When the conversion of [NbF5(H2O)2] to [NbF6]⁻ in water by uptake of one F⁻ ion and loss of 2 H2O is calculated with LC-ωPBE-D3(BJ)/SMD//B3LYP-D4 with no outer waters (remark: the same calculation in ωB97M-V/SMD missed its lab check; the method's mean absolute error on like measurements is 8.8 log units), the log K for binding at 25 °C is 27.4.